{"formula": "MgNiGe", "sg": "Pnma", "case": "(101) surface, no spin", "xc": "r2SCAN", "work function [eV]": 3.7}
{"formula": "Si2Se", "sg": "Cmcm", "xc": "r2SCAN+rVV10", "net magnetic moment μ [μB per atom]": 0.0}
{"formula": "Ag₂Pt(0001) surface", "sg": "P3̄m1, #164", "xc": "r2SCAN", "surface formation energy [J m-2]": 1.1}
{"formula": "FeCoB2", "sg": "P21/m", "xc": "r2SCAN", "enthalpy of formation [eV atom⁻¹]": -0.2}
{"formula": "Ni2TiO4", "sg": "Fd-3m", "case": "(310) surface", "xc": "r2SCAN+U", "surface formation energy [J m-2]": 1.8}
{"formula": "FeO₄V", "sg": "Cmcm, #63", "xc": "r2SCAN", "net magnetic moment μ [μB per atom]": 0.0}
{"formula": "Co₈Hf₃Nb", "sg": "R3m, #160", "xc": "r2SCAN", "net magnetic moment μ [μB per atom]": 0.8}
{"formula": "Sc₂Si₄Ti₃(100) surface", "sg": "P2₁/c, #14", "xc": "r2SCAN", "surface formation energy [J m-2]": 1.8}
{"formula": "Ag2HgGeSe3S", "sg": "Cm", "xc": "r2SCAN+rVV10", "volume per atom [Å³ per atom]": 25}
{"formula": "B₆Mn₂Y(110) surface", "sg": "Immm, #71", "xc": "r2SCAN", "surface formation energy [J m-2]": 2.5}
{"formula": "Mn₂S₄Zn", "sg": "Fd3̄m, #227", "xc": "r2SCAN", "volume per atom [Å³ per atom]": 18}
{"formula": "spinel Al₂HgS₄", "xc": "the RPA on formation and cohesion (on r2SCAN's orbitals)", "RPA cohesive energy [eV atom⁻¹]": 3.60, "energy of formation from the elements within the RPA [eV atom⁻¹]": -1.06}
{"formula": "ordered Hf₀.₂₅Ti₀.₇₅", "sg": "P6₃/mmc, #194", "xc": "r2SCAN", "volume per atom [Å³ per atom]": 19}
{"formula": "FeCo3Al2", "sg": "P-3m1", "case": "double counting: fixed, bands: r2scan, kelvin: 600", "xc": "r2SCAN+DMFT at 600 K with a fixed double counting", "magnetic-ion share of the DMFT DOS at the gap edge where that share is smaller (0 if gapless or if a wide band sets the gap) [%]": 0.00}
{"formula": "α-MgO₄S", "experiment": "MgO4S (phase not stated): cohesive energy = 2708.1 kJ/mol, or 4.6779 eV per atom (298 K)", "xc": "AFQMC on cohesion (with the RPA's size correction)", "AFQMC cohesive energy [eV atom⁻¹]": 4.736, "relative correlation contribution to the cohesive energy [%]": 41}
{"formula": "CaMnSi2O6", "sg": "C2/c", "xc": "r2SCAN+U", "calculated direct band gap [eV]": 3.91}